Computed values

With r2SCAN+rVV10, we obtain for In-doped monoclinic HfO₂ (P21/c) with In on 12.5% of cation sites and charge-compensating vacancies on 3.12% of O sites (fully relaxed, single Hf₂₈In₄O₆₂ SQS) a mean static dielectric constant at fixed strain of 16.6, a lowest principal low-frequency permittivity at constant strain, electronic plus ionic of 14.3, an ε_2^S (static, ε_1^S ≤ ε_2^S ≤ ε_3^S, principal values) of 16.9 and a highest principal component of the static clamped-strain permittivity of 18.7.
Calculations on polar orthorhombic (Pca21) HfO2 with Si on 6.25% of the cation sites, with the dopants filling adjacent cation planes in turn, normal to the polar phase's c axis (stress-free, Hf30Si2O64 cell) with HSE06 yield a mean static dielectric constant at fixed strain of 22.2, a long-axis (a) static dielectric constant, strain-clamped of 18.0, a static dielectric constant along b at fixed strain of 23.3 and a static relative permittivity ε_r along the polar c-axis at constant strain of 25.3.
Calculations on monoclinic (P21/c) HfO2 with Al on 6.25% of the cation sites and compensating vacancies on 1.56% of the O sites (clamped to the polar phase's (111) plane at +3% biaxial strain, in its own lowest orientation, one quasi-random Hf30Al2O63 cell) with r2SCAN (remark: not checked against measurements) yield a mean static dielectric constant at fixed strain of 18.9, a clamped static out-of-plane κ for a long axis about 55° and a 2-fold axis about 55° to the film normal, the normal lying in the obtuse angle of 18.0, a tr(ε_∞)/3 of 4.55, a lowest principal low-frequency permittivity at constant strain, electronic plus ionic of 15.4, an ε_2^S (static, ε_1^S ≤ ε_2^S ≤ ε_3^S, principal values) of 18.7 and a highest principal component of the static clamped-strain permittivity of 22.5.
With r2SCAN+rVV10, we obtain for the polar Pca2₁ phase of HfO₂ with 3.12 cat.% Sr and compensating vacancies on 1.56% of O sites ((111) film, equibiaxial strain +3%, one SQS realization, cell contents Hf₃₁SrO₆₃) (remark: not checked against measurements) a mean static dielectric constant at fixed strain of 25.8, a through-thickness static dielectric constant at fixed strain of 23.5, a tr(ε_∞)/3 of 4.65, a long-axis (a) static dielectric constant, strain-clamped of 21.2, a static dielectric constant along b at fixed strain of 27.1 and a static relative permittivity ε_r along the polar c-axis at constant strain of 29.0.
Calculations on oxygen-deficient ferroelectric o-phase HfO₂ (Pca2_1), uncompensated, O-site vacancy fraction 1.56% (Hf₃₂O₆₃ supercell, +2% biaxial strain in the (001) film plane) with r2SCAN (remark: not checked against measurements) yield a mean static dielectric constant at fixed strain of 24.2, a through-thickness static dielectric constant at fixed strain of 24.3, a tr(ε_∞)/3 of 4.86, a long-axis (a) static dielectric constant, strain-clamped of 20.6, a static dielectric constant along b at fixed strain of 27.7 and a static relative permittivity ε_r along the polar c-axis at constant strain of 24.3.
With LDA, we obtain for the polar Pca2₁ phase of HfO₂ with 3.12 cat.% In and 3.12 cat.% Ta (fully relaxed, single Hf₃₀InTaO₆₄ SQS) a mean static dielectric constant at fixed strain of 21.3, a long-axis (a) static dielectric constant, strain-clamped of 19.2, a static dielectric constant along b at fixed strain of 23.6 and a static relative permittivity ε_r along the polar c-axis at constant strain of 21.1.
Calculations on the tetragonal (P42/nmc) phase of ZrO₂ doped with Al on 6.25% of cation sites, with 1.56% of the O sites vacant for charge compensation (epitaxially strained to the (001) plane of the polar phase at +1% biaxial strain, in its own lowest-energy orientation, single Zr₃₀Al₂O₆₃ SQS) with r2SCAN+rVV10 (remark: this method missed its lab check; the tetragonal cell is distorted, and is tetragonal only on average; functionals disagree widely) yield a mean static dielectric constant at fixed strain of 30.6, a static relative permittivity perpendicular to the film plane, strain held fixed, 4-fold axis lying in the plane of 36.9, a lowest principal low-frequency permittivity at constant strain, electronic plus ionic of 18.8, an ε_2^S (static, ε_1^S ≤ ε_2^S ≤ ε_3^S, principal values) of 35.4 and a highest principal component of the static clamped-strain permittivity of 37.5.
Calculations on C-substituted HfO₂ with the tetragonal P42/nmc structure and an C cation fraction of 6.25% (fully relaxed, single Hf₃₀C₂O₆₄ SQS) with r2SCAN (remark: the same calculation in r2SCAN+rVV10 missed its lab check; the tetragonal cell is distorted, and is tetragonal only on average; the cell is held, and may deform if free) yield a mean static dielectric constant at fixed strain of 30.3, a lowest principal low-frequency permittivity at constant strain, electronic plus ionic of 22.2, an ε_2^S (static, ε_1^S ≤ ε_2^S ≤ ε_3^S, principal values) of 33.8 and a highest principal component of the static clamped-strain permittivity of 34.8.
Calculations on TiO₂ in the rutile structure with Al on 2 of the Ti sites and 1 O site left vacant in 12 formula units (lowest arrangement found, stress-free, space group Pm, the ideal rutile cell's axes a ≤ b, single domain at 0 K and fixed strain) with LDA (remark: the same calculation in r2SCAN+rVV10 missed its lab check; a very soft mode makes the permittivity uncertain along one axis; the cell is polar, so this may be a frozen ferroelectric's response; undoped rutile TiO2 comes out much too soft) yield a mean static relative permittivity of 194, a static dielectric constant ε_0 in the a direction of 72.8, a static κ along the b axis of 72.8 and a static permittivity parallel to the c axis of 437.
With HSE06, we obtain for gadolinium–germanium co-doped tetragonal ZrO₂ (P42/nmc), on 6.25% and 3.12% of cation sites respectively, with 1.56% of O sites vacant as compensation (fully relaxed, single Zr₂₉Gd₂GeO₆₃ SQS) (remark: the same calculation in r2SCAN+rVV10 missed its lab check) a mean static dielectric constant at fixed strain of 36.0, a lowest principal low-frequency permittivity at constant strain, electronic plus ionic of 21.5, an ε_2^S (static, ε_1^S ≤ ε_2^S ≤ ε_3^S, principal values) of 42.1 and a highest principal component of the static clamped-strain permittivity of 44.4.
Calculations on polar orthorhombic (Pca21) HfO2 with Gd on 6.25% of the cation sites and compensating vacancies on 1.56% of the O sites ((111) film at -2% biaxial strain, one quasi-random Hf30Gd2O63 cell) with r2SCAN (remark: not checked against measurements) yield a mean static dielectric constant at fixed strain of 20.9, a through-thickness static dielectric constant at fixed strain of 22.2, a tr(ε_∞)/3 of 4.67, a long-axis (a) static dielectric constant, strain-clamped of 18.5, a static dielectric constant along b at fixed strain of 22.1 and a static relative permittivity ε_r along the polar c-axis at constant strain of 22.1.
Calculations on rutile-type TiO₂ with 1 Al on the Ti sublattice and 1 F on the O sublattice per 8-formula-unit cell (lowest-energy config. found, (110) film strained to match SnO₂, s.g. P1, ideal rutile axes a ≤ b, monodomain, 0 K, const. strain) with PBEsol (remark: the same calculation in r2SCAN+rVV10 missed its lab check; the cell is polar, so this may be a frozen ferroelectric's response; undoped rutile TiO2 comes out much too soft) yield a mean static relative permittivity of 49.7, a through-thickness static relative permittivity of 38.7, a static dielectric constant ε_0 in the a direction of 57.2, a static κ along the b axis of 52.7 and a static permittivity parallel to the c axis of 39.1.
With r2SCAN, we obtain for polar orthorhombic (Pca21) Hf0.5Zr0.5O2 with Sr on 6.25% of the cation sites and compensating vacancies on 3.12% of the O sites ((111) film at 0% biaxial strain, one quasi-random Hf15Zr15Sr2O62 cell) (remark: not checked against measurements) a mean static dielectric constant at fixed strain of 24.1, a through-thickness static dielectric constant at fixed strain of 25.0, a tr(ε_∞)/3 of 4.75, a long-axis (a) static dielectric constant, strain-clamped of 21.7, a static dielectric constant along b at fixed strain of 24.3 and a static relative permittivity ε_r along the polar c-axis at constant strain of 26.2.
With PBEsol, we obtain for anatase TiO2 ((112) film at -3% biaxial strain, space group C2/c, the ideal anatase cell's axes a ≤ b, single domain at 0 K and fixed strain) (remark: the same calculation in r2SCAN+rVV10 missed its lab check) a mean static relative permittivity of 46.4, a through-thickness static relative permittivity of 62.4, a static dielectric constant ε_0 in the a direction of 55.4, a static κ along the b axis of 55.4 and a static permittivity parallel to the c axis of 28.5.
Calculations on the 8-formula-unit anatase TiO₂ cell containing 1 substitutional N_O and 1 interstitial H_i (Cm symmetry, lowest in energy of the configurations tested, zero-stress cell, axes as in ideal anatase (a ≤ b), single domain at constant strain and 0 K) with r2SCAN+rVV10 with PBEsol's Born charges and ε∞ (remark: this method missed its lab check) yield a mean static relative permittivity of 47.3, a static dielectric constant ε_0 in the a direction of 53.1, a static κ along the b axis of 61.2 and a static permittivity parallel to the c axis of 27.7.
With r2SCAN, we obtain for polar Pca2₁ orthorhombic Hf₀.₇₅Zr₀.₂₅O₂ (fully relaxed, single Hf₂₄Zr₈O₆₄ SQS) a mean static dielectric constant at fixed strain of 22.6, a long-axis (a) static dielectric constant, strain-clamped of 19.8, a static dielectric constant along b at fixed strain of 24.7 and a static relative permittivity ε_r along the polar c-axis at constant strain of 23.2.
With r2SCAN, we obtain for polar orthorhombic (Pca21) Hf0.5Zr0.5O2 with Ga on 12.5% of the cation sites and compensating vacancies on 3.12% of the O sites ((001) film at 0% biaxial strain, one quasi-random Hf14Zr14Ga4O62 cell) (remark: not checked against measurements; the polar phase is strongly distorted) a mean static dielectric constant at fixed strain of 24.2, a through-thickness static dielectric constant at fixed strain of 27.5, a tr(ε_∞)/3 of 4.70, a long-axis (a) static dielectric constant, strain-clamped of 20.0, a static dielectric constant along b at fixed strain of 25.2 and a static relative permittivity ε_r along the polar c-axis at constant strain of 27.5.
With LDA, we obtain for C-doped m-HfO₂ (P21/c), 3.12 cat% C (fully relaxed, single Hf₃₁CO₆₄ SQS) a mean static dielectric constant at fixed strain of 16.7, a lowest principal low-frequency permittivity at constant strain, electronic plus ionic of 14.3, an ε_2^S (static, ε_1^S ≤ ε_2^S ≤ ε_3^S, principal values) of 17.4 and a highest principal component of the static clamped-strain permittivity of 18.5.
Calculations on Ruddlesden-Popper-type Ba₃Zr₂O₇ ((001) film at -2% biaxial strain, space group Ccce, the ideal Ruddlesden-Popper cell's axes a ≤ b, single domain at 0 K and fixed strain) with LDA (remark: not checked against measurements) yield a mean static relative permittivity of 32.6, a through-thickness static relative permittivity of 24.8, a static dielectric constant ε_0 in the a direction of 36.5, a static κ along the b axis of 36.5 and a static permittivity parallel to the c axis of 24.8.
With r2SCAN+rVV10 with PBEsol's Born charges and ε∞, we obtain for a coherent rutile TiO₂/GeO₂ multilayer with periodic (100) stacking (1 and 1 cation planes in turn, stress-free, space group Cmmm, the ideal rutile cell's axes, single domain at 0 K and fixed strain) (remark: this method missed its lab check; undoped rutile TiO2 comes out much too soft) a mean static relative permittivity of 52.5, a static dielectric constant perpendicular to the layers of 28.8, a static dielectric constant ε_0 in the a direction of 28.8, a static κ along the b axis of 28.8 and a static permittivity parallel to the c axis of 99.8.
Calculations on monoclinic (P21/c) HfO2 with Ti on 12.5% of the cation sites (clamped to the polar phase's (111) plane at +2% biaxial strain, in its own lowest orientation, one quasi-random Hf28Ti4O64 cell) with LDA (remark: not checked against measurements) yield a mean static dielectric constant at fixed strain of 21.0, a clamped static out-of-plane κ for a long axis about 55° and a 2-fold axis about 55° to the film normal, the normal lying in the obtuse angle of 22.2, a tr(ε_∞)/3 of 5.46, a lowest principal low-frequency permittivity at constant strain, electronic plus ionic of 16.5, an ε_2^S (static, ε_1^S ≤ ε_2^S ≤ ε_3^S, principal values) of 23.3 and a highest principal component of the static clamped-strain permittivity of 23.3.
With r2SCAN, we obtain for Er-doped monoclinic ZrO₂ (P21/c) with Er on 6.25% of cation sites and charge-compensating vacancies on 1.56% of O sites (epitaxially strained to the (001) plane of the polar phase at +2% biaxial strain, in its own lowest-energy orientation, single Zr₃₀Er₂O₆₃ SQS) (remark: not checked against measurements) a mean static dielectric constant at fixed strain of 19.6, a static relative permittivity perpendicular to the film, strain fixed, long and twofold axes in-plane of 21.9, a tr(ε_∞)/3 of 4.75, a lowest principal low-frequency permittivity at constant strain, electronic plus ionic of 17.0, an ε_2^S (static, ε_1^S ≤ ε_2^S ≤ ε_3^S, principal values) of 20.0 and a highest principal component of the static clamped-strain permittivity of 21.9.
Calculations on the tetragonal (P42/nmc) phase of ZrO₂ doped with Ba on 6.25% of cation sites, with 3.12% of the O sites vacant for charge compensation (fully relaxed, single Zr₃₀Ba₂O₆₂ SQS) with HSE06 (remark: the same calculation in r2SCAN+rVV10 missed its lab check; the tetragonal cell is distorted, and is tetragonal only on average) yield a mean static dielectric constant at fixed strain of 36.8, a lowest principal low-frequency permittivity at constant strain, electronic plus ionic of 25.9, an ε_2^S (static, ε_1^S ≤ ε_2^S ≤ ε_3^S, principal values) of 38.2 and a highest principal component of the static clamped-strain permittivity of 46.4.
With r2SCAN+rVV10, we obtain for the tetragonal (P42/nmc) phase of Hf₀.₅Zr₀.₅O₂ doped with Al on 6.25% of cation sites, with 1.56% of the O sites vacant for charge compensation (epitaxially strained to the (111) plane of the polar phase at 0% biaxial strain, in its own lowest-energy orientation, single Hf₁₅Zr₁₅Al₂O₆₃ SQS) (remark: this method missed its lab check; the tetragonal cell is distorted, and is tetragonal only on average; functionals disagree widely) a mean static dielectric constant at fixed strain of 46.8, a static permittivity normal to the film at fixed strain, with its fourfold axis at about 55° to the film's normal of 34.9, a lowest principal low-frequency permittivity at constant strain, electronic plus ionic of 18.8, an ε_2^S (static, ε_1^S ≤ ε_2^S ≤ ε_3^S, principal values) of 39.9 and a highest principal component of the static clamped-strain permittivity of 81.8.